Calculated properties

Calculations on the reaction HexSH → C6H13S* + H* (by S-H scission, opening one of the surface's Si-O bonds; HexSH = hexanethiol) on model SiOCH: methylated a-SiO2, 2.8 Si-CH3 nm⁻², 1.4 OH nm⁻² (at a gas pressure of 10 Pa, in a 1.45 nm² simulation cell) with transition-state theory on r²SCAN+rVV10 (remark: this method missed its lab check on sticking probabilities; one patch of a glass that a learned potential made; the product can fall back, so it assumes a further step that takes 1 s; the slab may have a lower form; with estimated vibrations) yield a log10 of the net rate per site in s⁻¹, ignoring competing reactions (150 °C) of -26.5, a log10 of the net rate per site in s⁻¹, ignoring competing reactions (250 °C) of -24.3, a log10 of the net rate per site in s⁻¹, ignoring competing reactions (350 °C) of -22.8 and a log10 of the net rate per site in s⁻¹, ignoring competing reactions (450 °C) of -21.7.

Calculations on the reaction Mo(cht)(CO)3 → C10H7MoO3* + H* (by C-H scission, on the surface's metal atoms; Mo(cht)(CO)3 = tricarbonyl(cycloheptatriene)molybdenum) at a full inhibitor layer of butanethiol (bound by BuSH → C4H9S* + ½ H2; 5.6 per nm²), less one molecule per cell, on bare TiN(100) (1.78 nm² cell, gas at 10 Pa) with transition-state theory on r²SCAN+rVV10 (remark: not checked against measurements; from a constrained structure, not a true saddle; the final products' energy is unknown; the inhibitors move aside, over an unknown barrier; the reference layer relaxed to a lower form; with estimated vibrations) yield a log10 of the net rate per site in s⁻¹, ignoring competing reactions (150 °C) of -36.5, a log10 of the net rate per site in s⁻¹, ignoring competing reactions (250 °C) of -30.1 and a log10 of the net rate per site in s⁻¹, ignoring competing reactions (350 °C) of -25.8.

Calculations on the reaction Hf(NEtMe)4 → Hf(NEtMe)3* + NEtMe* (Hf(NEtMe)4 = tetrakis(ethylmethylamido)hafnium) on clean Mo(110) (at a gas pressure of 10 Pa, in a 1.12 nm² simulation cell) with transition-state theory on optB88-vdW//r²SCAN+rVV10 (remark: r2SCAN+rVV10 missed its lab check on sticking probabilities; an unconfirmed saddle; crowded by its periodic images; the product can fall back, so it assumes a further step that takes 1 s; with estimated vibrations) yield a log10 of the net rate per site in s⁻¹, ignoring competing reactions (150 °C) of -0.8, a log10 of the net rate per site in s⁻¹, ignoring competing reactions (250 °C) of -0.7, a log10 of the net rate per site in s⁻¹, ignoring competing reactions (350 °C) of -0.7 and a log10 of the net rate per site in s⁻¹, ignoring competing reactions (450 °C) of -0.6.

With transition-state theory on rev-vdW-DF2//r²SCAN+rVV10, we obtain for the reaction HfCp(NMe2)3 → Hf(C5H5)(NMe2)2* + NMe2* (HfCp(NMe2)3 = (cyclopentadienyl)tris(dimethylamido)hafnium) at a full inhibitor layer of pyrrole (bound by pyrrole → C4H4N* + ½ H2; 4.7 per nm²), less one molecule per cell, on clean W(110) (at a gas pressure of 10 Pa, in a 1.48 nm² simulation cell) (remark: not checked against measurements; from a constrained structure, not a true saddle; the final products' energy is unknown; the inhibitors move aside, over an unknown barrier; with estimated vibrations) a log10 of the net rate per site in s⁻¹, ignoring competing reactions (150 °C) of -27.0, a log10 of the net rate per site in s⁻¹, ignoring competing reactions (250 °C) of -23.2 and a log10 of the net rate per site in s⁻¹, ignoring competing reactions (350 °C) of -20.6.

With transition-state theory on ωB97M-V//r²SCAN+rVV10, we obtain for the reaction O-[C3H9Si]* + MoO2Cl2 → O-MoOCl2(O[C3H9Si])* at a full inhibitor layer of (dimethylamino)trimethylsilane (bound by SiMe3(NMe2) + H* → SiC3H9* + C2H7N; 2.7 per nm²) on amorphous WO3 with 4.1 × 10¹⁴ OH/cm² (model of W native oxide) (at a gas pressure of 10 Pa, in a 1.46 nm² simulation cell) (remark: not checked against measurements; one patch of a glass that a learned potential made; the product can fall back, so it assumes a further step that takes 1 s; with estimated vibrations) a log10 of the net rate per site in s⁻¹, ignoring competing reactions (250 °C) of -16.5, a log10 of the net rate per site in s⁻¹, ignoring competing reactions (400 °C) of -14.3 and a log10 of the net rate per site in s⁻¹, ignoring competing reactions (550 °C) of -14.2.

Calculations on the reaction N-H* + Ru(tmm)(CO)3 → N-Ru(CO)3(tmm·H)* (Ru(tmm)(CO)3 = tricarbonyl(trimethylenemethane)ruthenium) on a-Si3N4 with 4.3 NH2/nm² and 4.3 NH/nm² (at a gas pressure of 10 Pa, in a 1.16 nm² simulation cell) with transition-state theory on rev-vdW-DF2//r²SCAN+rVV10 (remark: this method missed its lab check on sticking probabilities; its edge-sharing tetrahedra may be unusually reactive; one patch of a glass that a learned potential made; the adsorbed and transition states count from slightly different forms of the surface; the product can fall back, so it assumes a further step that takes 1 s; the reference surface relaxed to a lower form; the saddle may be that of another motion; the slab has a lower form; with estimated vibrations) yield a log10 of the net rate per site in s⁻¹, ignoring competing reactions (150 °C) of -10.9, a log10 of the net rate per site in s⁻¹, ignoring competing reactions (250 °C) of -11.4, a log10 of the net rate per site in s⁻¹, ignoring competing reactions (350 °C) of -11.8 and a log10 of the net rate per site in s⁻¹, ignoring competing reactions (450 °C) of -12.0.

With transition-state theory on r²SCAN+rVV10, we obtain for the reaction Ru(tmm)(CO)3 → Ru(CO)3* + tmm* (Ru(tmm)(CO)3 = tricarbonyl(trimethylenemethane)ruthenium) at a full inhibitor layer of butanethiol (bound by BuSH → C4H9S* + ½ H2; 6.1 per nm²) on bare Cu(111) (1.48 nm² cell, gas at 10 Pa) (remark: not checked against measurements; a surface atom is drawn up, over an unknown barrier; from a constrained structure, not a true saddle; its electronic state is in doubt; the final products' energy is unknown; with estimated vibrations) a log10 of the net rate per site in s⁻¹, ignoring competing reactions (150 °C) of -56.0, a log10 of the net rate per site in s⁻¹, ignoring competing reactions (250 °C) of -45.3 and a log10 of the net rate per site in s⁻¹, ignoring competing reactions (350 °C) of -38.1.

With transition-state theory on optB88-vdW//r²SCAN+rVV10, we obtain for the reaction O-H* + GaMe3 → O-GaMe2* + CH4 (GaMe3 = trimethylgallium) at a full inhibitor layer of (dimethylamino)trimethylsilane (bound by SiMe3(NMe2) + H* → SiC3H9* + C2H7N; 2.7 per nm²) on amorphous Al2O3 with 7.2 OH/nm² (at a gas pressure of 10 Pa, in a 1.11 nm² simulation cell) (remark: not checked against measurements; one patch of a glass that a learned potential made; the slab has a lower form; with estimated vibrations) a log10 of the net rate per site in s⁻¹, ignoring competing reactions (150 °C) of -4.8, a log10 of the net rate per site in s⁻¹, ignoring competing reactions (250 °C) of -4.3 and a log10 of the net rate per site in s⁻¹, ignoring competing reactions (350 °C) of -3.9.

Calculations on the reaction Hf(NEtMe)4 → HfC12H32N4(H)* (in which the surface's O-H bond parts, with what it took from the surface in brackets; Hf(NEtMe)4 = tetrakis(ethylmethylamido)hafnium) at a full inhibitor layer of bis(dimethylamino)dimethylsilane (bound by SiMe2(NMe2)2 + H* → SiC4H12N* + C2H7N; 1.7 per nm²), less one molecule per cell, on amorphous HfO2 with 6.7 OH/nm² (at a gas pressure of 10 Pa, in a 1.19 nm² simulation cell) with transition-state theory on optB88-vdW//r²SCAN+rVV10 (remark: not checked against measurements; a product has no bond to the surface, and might desorb; crowded by its periodic images; one patch of a glass that a learned potential made; the product can fall back, so it assumes a further step that takes 1 s; with estimated vibrations) yield a log10 of the net rate per site in s⁻¹, ignoring competing reactions (150 °C) of -2.2, a log10 of the net rate per site in s⁻¹, ignoring competing reactions (250 °C) of -2.6 and a log10 of the net rate per site in s⁻¹, ignoring competing reactions (350 °C) of -5.1.

Calculations on the reaction O-[C4H12NSi]* + HfCl4 → O-HfCl3* + [C4H12NSi]Cl* at a full inhibitor layer of bis(dimethylamino)dimethylsilane (bound by SiMe2(NMe2)2 + H* → SiC4H12N* + C2H7N; 2.0 per nm²) on amorphous TiO2 with 4.1 OH/nm² (at a gas pressure of 10 Pa, in a 1.46 nm² simulation cell) with transition-state theory on HSE06-D3(BJ)//r²SCAN+rVV10 (remark: not checked against measurements; one patch of a glass that a learned potential made; the product can fall back, so it assumes a further step that takes 1 s; with estimated vibrations) yield a log10 of the net rate per site in s⁻¹, ignoring competing reactions (150 °C) of -6.0, a log10 of the net rate per site in s⁻¹, ignoring competing reactions (250 °C) of -5.0 and a log10 of the net rate per site in s⁻¹, ignoring competing reactions (350 °C) of -6.1.

With transition-state theory on r²SCAN+rVV10, we obtain for the reaction HfCl4 → HfCl3* + Cl* at a full inhibitor layer of acetylacetone (enol) (bound by Hacac → C5H7O2* + ½ H2; 2.7 per nm²), less one molecule per cell, on clean Co(0001) (at a gas pressure of 10 Pa, in a 1.47 nm² simulation cell) (remark: not checked against measurements; from a constrained structure, not a true saddle; the product can fall back, so it assumes a further step that takes 1 s; with estimated vibrations) a log10 of the net rate per site in s⁻¹, ignoring competing reactions (150 °C) of -6.1, a log10 of the net rate per site in s⁻¹, ignoring competing reactions (250 °C) of -4.7 and a log10 of the net rate per site in s⁻¹, ignoring competing reactions (350 °C) of -3.8.

Calculations on the reaction RuO4 → RuO3* + O* on bare Ru(0001) (1.01 nm² cell, gas at 10 Pa) with transition-state theory on rev-vdW-DF2//r²SCAN+rVV10 (remark: this method missed its lab check on sticking probabilities; a higher saddle may lie on the way; a lower, reacted state exists; its electronic state is in doubt; other bonds change too; the path was followed in a higher electronic state) yield a log10 of the net rate per site in s⁻¹, ignoring competing reactions (150 °C) of 4.3, a log10 of the net rate per site in s⁻¹, ignoring competing reactions (250 °C) of 4.3, a log10 of the net rate per site in s⁻¹, ignoring competing reactions (350 °C) of 4.2 and a log10 of the net rate per site in s⁻¹, ignoring competing reactions (450 °C) of 4.1.